Crystal; Space group; Case; Method; Remark; Result
YSc4InN6; Cm; -4.5% uniaxial strain along [010]; PET-OMAD-S+D3(BJ) (machine-learned potential); -; mean atomic volume 11.3 A^3/atom
ZrNF; F-43m; -; PBE+U; -; calculated VBM–CBM gap 3.17 eV
Mn1 Rb2 S2; #72; in the Rb2MnSe2 lattice; PBEsol; -; net spin moment 1.00 μ_B/atom
HgZnSe2; R3m; +2% biaxial strain in the (0001) plane; PBEsol; -; mean atomic volume 26.1 A^3/atom
Fe4 Si1 Y1; #191; -; PBE; -; highest spin magnetic moment among all atomic sites 2.370 Bohr magnetons
Al2 Ga1 P3; #156; -; PBEsol; -; electron band mass 0.33 mₑ
Ge3 O8 Zr1; #47; -; PBE; -; calculated VBM–CBM gap 1.02 eV
C1 Ge2 Si3; #8; -1% biaxial strain parallel to (010); PBEsol; -; "a 15.70 angstrom; lattice parameter b 3.654 angstrom; c 7.287 angstrom; mass density 3.953 g/cm^3; mean nearest-neighbour (NN) spacing 2.101 angstrom; minimum first-shell distance around Ge 2.267 angstrom"
Pb1 Sn1 Te2; #51; +1% biaxial strain parallel to (001); optB88-vdW; -; mean atomic volume 35.6 A^3/atom
Cs1 O1 Rb1; #216; biaxially strained by -1.5% in the (001) plane, cell otherwise fixed; r2SCAN; -; electron band mass 0.36 mₑ
Cd2 F6 Mg1; #164; -; PBEsol; -; electron band mass 0.45 mₑ
YSc2InN4; I-4m2; -0.75% biaxial strain in the (001) plane; r2SCAN; doubtful; static dielectric constant κ 58.0
Bi2 Gd1 Y1; #166; -; PBE; doubtful: the average over energy may be far from the value at the Fermi level itself, and can even change the other way; "density of states N(E) averaged over approximately E_F ± 0.2 eV 0.227 states/eV per atom; mean Fermi speed 3.680 10⁵ m/s; spin polarisation of the electronic states near the Fermi level -27.21 %"
C1 W1 Zr1; #156; -0.75% biaxial strain parallel to (11-20); MS2; -; "density of states N(E) averaged over approximately E_F ± 0.2 eV 0.454 states/eV per atom; mean Fermi speed 2.160 10⁵ m/s"
B2 SiCo; -; -; PBE; -; "density of states N(E) averaged over approximately E_F ± 0.2 eV 0.841 states/eV per atom; mean Fermi speed 2.524 10⁵ m/s; spin polarisation of the electronic states near the Fermi level -57.31 %; highest spin magnetic moment among all atomic sites 0.592 Bohr magnetons"
ordered Sc0.5Al0.5N; #156; -2.4% uniaxial deformation along [11-20]; PBEsol; -; static dielectric constant κ 11.5